* amorphous SiO2 with 4.1 OH per nm², etch step (*O)2Si(OH)2 + H2O(g) + H2O(g) → (*O)Si(OH)3 + *OH + H2O(g) (H2O breaking the Si-O back bond, with a second H2O as the proton's relay; once the site has reacted with 1 H2O), at the Si that starts bonded to O at 1.61, O at 1.63, O at 1.63 and O at 1.63 Å, whose 1.63 Å bond breaks, 1.45 nm² cell: RPBE//r²SCAN+rVV10 (remark: r2SCAN+rVV10 missed its lab check on barriers; a barrierless path may exist; one patch of a glass that a learned potential made; one site of one small amorphous model; the surface is metastable, as it has a lower form) Ea (from the adsorbed state) 1.71 eV, TS energy relative to isolated reactants 1.03 eV, ΔE‡_rev (adsorbed products → TS) 1.14 eV
* amorphous InGaZnO4, O atom (bonded to 1 In and 2 Ga; 3.39 Å from the defect) at interstitial H (charge -1; as a hydroxyl; nearest metals Ga at 2.2 Å, Ga at 2.5 Å, Ga at 2.7 Å, Zn at 2.8 Å and In at 3.0 Å): r2SCAN meta-GGA (remark: not checked against measurements; a learned potential made the glass; metals trap two of the electrons, and in HSE06 such forms are almost never as stable as charge +1; includes a lasting rearrangement of the glass; without the cell's charged background, about 0.2 eV higher per unit of positive charge; with the core hole its sign may differ) initial-state O 1s core-level binding energy shift relative to the O average in the defect-free film -0.76 eV, initial-state chemical shift of the O 1s XPS binding energy from the same atom's defect-free value -0.96 eV